Computed values

At the r2SCAN+rVV10 level, C$_{32}$H$_{22}$O$_{2}$ (space group #2) shows a mean Bader basin volume (C) of 10.3 Å³, a mean Bader basin volume (H) of 6.3 Å³ and a mean Bader basin volume (O) of 18.3 Å³. At the r2SCAN+U level, KNiAsO4·H2O (space group Pmn21) shows a mean Bader basin volume (K) of 20.0 Å³, a mean Bader basin volume (Ni) of 9.0 Å³, a mean Bader basin volume (H) of 1.7 Å³, a mean Bader basin volume (As) of 7.7 Å³ and a mean Bader basin volume (O) of 15.0 Å³. At the r²SCAN level, Y$_{2}$CuZn$_{5}$ (space group #63) shows a mean Bader basin volume (Y) of 16.5 Å³, a mean Bader basin volume (Cu) of 22.3 Å³ and a mean Bader basin volume (Zn) of 18.1 Å³. At the r²SCAN level, La$_{2}$PtCuAu (space group #11) shows a mean Bader basin volume (La) of 22.9 Å³, a mean Bader basin volume (Pt) of 26.0 Å³, a mean Bader basin volume (Cu) of 16.3 Å³ and a mean Bader basin volume (Au) of 30.7 Å³. According to r²SCAN, Sc$_{5}$CoAu$_{4}$ (space group #123) has a mean Bader basin volume (Sc) of 11.0 Å³, a mean Bader basin volume (Co) of 22.1 Å³ and a mean Bader basin volume (Au) of 27.4 Å³. At the r²SCAN level, NbVRu$_{2}$Sb$_{2}$ (space group #6) shows a mean Bader basin volume (Nb) of 15.1 Å³, a mean Bader basin volume (V) of 11.8 Å³, a mean Bader basin volume (Ru) of 20.2 Å³ and a mean Bader basin volume (Sb) of 22.7 Å³. At the r²SCAN level, Y$_{6}$Cu$_{5}$Au (space group #65) shows a mean Bader basin volume (Y) of 16.5 Å³, a mean Bader basin volume (Cu) of 24.8 Å³ and a mean Bader basin volume (Au) of 31.3 Å³. At the r2SCAN+rVV10 level, C$_{22}$H$_{16}$N$_{2}$O (space group #1) shows a mean Bader basin volume (C) of 10.5 Å³, a mean Bader basin volume (H) of 6.6 Å³, a mean Bader basin volume (O) of 19.5 Å³ and a mean Bader basin volume (N) of 10.0 Å³. According to r²SCAN, Co$_{4}$ZnGa$_{5}$ (space group #123) has a mean Bader basin volume (Co) of 12.1 Å³, a mean Bader basin volume (Zn) of 13.5 Å³ and a mean Bader basin volume (Ga) of 12.3 Å³. According to r2SCAN+rVV10, BaEuHgTe3 (space group Cmcm) has a mean Bader basin volume (Ba) of 29.1 Å³, a mean Bader basin volume (Eu) of 21.5 Å³, a mean Bader basin volume (Hg) of 27.0 Å³ and a mean Bader basin volume (Te) of 44.1 Å³. At the r²SCAN level, Y2Ni3RhP4 (space group P-4m2) shows a mean Bader basin volume (Y) of 14.0 Å³, a mean Bader basin volume (Ni) of 11.9 Å³, a mean Bader basin volume (Rh) of 16.8 Å³ and a mean Bader basin volume (P) of 16.4 Å³. At the r²SCAN level, KNa3Au2As2 (space group Pm) shows a mean Bader basin volume (K) of 20.1 Å³, a mean Bader basin volume (Na) of 10.9 Å³, a mean Bader basin volume (Au) of 32.0 Å³ and a mean Bader basin volume (As) of 39.1 Å³. At the r²SCAN level, TiNbGe (space group P-62m) shows a mean Bader basin volume (Ti) of 11.0 Å³, a mean Bader basin volume (Nb) of 17.6 Å³ and a mean Bader basin volume (Ge) of 20.8 Å³. According to r²SCAN, Sc$_{2}$ZnGa$_{8}$ (space group #123) has a mean Bader basin volume (Sc) of 11.4 Å³, a mean Bader basin volume (Zn) of 14.5 Å³ and a mean Bader basin volume (Ga) of 19.2 Å³. According to r2SCAN+U, Cr(BF$_{4}$)F (space group #15) has a mean Bader basin volume (Cr) of 10.9 Å³, a mean Bader basin volume (B) of 1.0 Å³ and a mean Bader basin volume (F) of 15.7 Å³. At the r2SCAN+rVV10 level, Sc5SnTe5 (space group C2/m) shows a mean Bader basin volume (Sc) of 12.2 Å³, a mean Bader basin volume (Sn) of 38.0 Å³ and a mean Bader basin volume (Te) of 39.9 Å³.